First-principles data

When the (110) surface plane of CaYPt2 [P4/mmm, No. 123] (12.2 Å film) is calculated with MS-PBEl (remark: doubtful), the mean density of states in a window of roughly ±0.2 eV centred on EF is 0.533 states/eV per atom. We ran PBEsol on the (11-20) surface plane of In3Te [R-3m, No. 166] (8.2 Å film) and found that its mean density of states in a window of roughly ±0.2 eV centred on EF is 0.414 states/eV per atom. We ran r²SCAN on the (100) surface plane of Ti2CuH2 [I4/mmm, No. 139] (6.2 Å film) and found that its mean density of states in a window of roughly ±0.2 eV centred on EF is 0.544 states/eV per atom. When Hf2NbGa [P4/mmm, No. 123] is calculated with WC, the mean density of states in a window of roughly ±0.2 eV centred on EF is 0.999 states/eV per atom and the average band velocity magnitude at EF is 3.606 10⁵ m/s.